the gas-phase reaction Mo(NMe2)6 → Mo(NMe2)5 + NMe2 by r2SCAN-D4//PBE0-D3(BJ) (remark: not checked against measurements) => bond dissociation enthalpy at 298 K 185.1 kJ/mol
gas-phase reaction P(OSiMe3)3 → P(OSiMe3)2 + OSiMe3 by PBE0-D3(BJ) (remark: not checked against measurements) => bond dissociation enthalpy at 298 K 437.6 kJ/mol, reaction entropy at 298 K and 1 bar 214 J/(mol K)
gas-phase reaction TaEt2 → TaEt + Et by CCSD(T)//PBE0-D3(BJ) => bond dissociation enthalpy at 298 K 304.1 kJ/mol
gas-phase reaction Zn(EtCp)2 → Zn(EtCp) + EtCp by ωB97M(2)//PBE0-D3(BJ) (remark: not checked against measurements) => bond dissociation enthalpy at 298 K 251.6 kJ/mol
gas-phase reaction Fe(dmamp)2 → Fe(dmamp) + dmamp, dmamp: 1-dimethylamino-2-methyl-2-propoxo by ωB97M(2)//PBE0-D3(BJ) (remark: not checked against measurements; the functionals disagree widely; a ground state's spin is unsure) => bond dissociation enthalpy at 298 K 469.9 kJ/mol
gas-phase reaction InMe(OH)2 → InMe(OH) + OH by ωB97M(2)//PBE0-D3(BJ) (remark: not checked against measurements) => bond dissociation enthalpy at 298 K 372.0 kJ/mol
gas-phase reaction PtCl2(tmeda) → PtCl2 + tmeda, tmeda: tetramethylethylenediamine by r2SCAN-D4//PBE0-D3(BJ) (remark: not checked against measurements; spin-orbit coupling is treated only roughly) => bond dissociation enthalpy at 298 K 284.2 kJ/mol
gas-phase reaction Ta(NEt)(OH)3 → Ta(NEt)(OH)2 + OH by CCSD(T)//PBE0-D3(BJ) (remark: not checked against measurements) => bond dissociation enthalpy at 298 K 521.7 kJ/mol
gas-phase reaction BiH2(OtBu) → BiH2 + OtBu by ωB97M-V//PBE0-D3(BJ) (remark: not checked against measurements) => bond dissociation enthalpy at 298 K 225.8 kJ/mol, Gibbs energy of reaction at 298 K and 1 bar 177 kJ/mol, Gibbs energy of reaction at 500 K and 1 bar 143 kJ/mol, Gibbs energy of reaction at 700 K and 1 bar 109 kJ/mol
gas-phase reaction CoCl2(tmeda) → CoCl(tmeda) + Cl, tmeda: tetramethylethylenediamine by r2SCAN-D4//PBE0-D3(BJ) => bond dissociation enthalpy at 298 K 410.0 kJ/mol
gas-phase reaction PtCl2 → PtCl + Cl by CCSD(T)//PBE0-D3(BJ) (remark: not checked against measurements; spin-orbit coupling is treated only roughly; the program warned about an electronic state) => bond dissociation enthalpy at 298 K 342.4 kJ/mol
the gas-phase reaction Cr(mmp)3 → Cr(mmp)2 + mmp, mmp: 1-methoxy-2-methyl-2-propoxo by ωB97M(2)//PBE0-D3(BJ) (remark: not checked against measurements) => bond dissociation enthalpy at 298 K 339.3 kJ/mol
gas-phase reaction In(OH)3 → In(OH)2 + OH by CCSD(T)//PBE0-D3(BJ) (remark: not checked against measurements) => bond dissociation enthalpy at 298 K 349.4 kJ/mol
gas-phase reaction Cr(C2Me2)(CO)5 → Cr(C2Me2)(CO)4 + CO, C2Me2: 2-butyne by PBE0-D3(BJ) (remark: this method missed its lab check) => bond dissociation enthalpy at 298 K 70.9 kJ/mol, reaction entropy at 298 K and 1 bar 148 J/(mol K)
the gas-phase reaction MoF5(NH2) → MoF5 + NH2 by PBE0-D3(BJ) (remark: not checked against measurements) => bond dissociation enthalpy at 298 K 212.1 kJ/mol, reaction entropy at 298 K and 1 bar 179 J/(mol K)
gas-phase reaction AlBr3(OH2) → AlBr3 + H2O by CCSD(T)//PBE0-D3(BJ) => bond dissociation enthalpy at 298 K 104.4 kJ/mol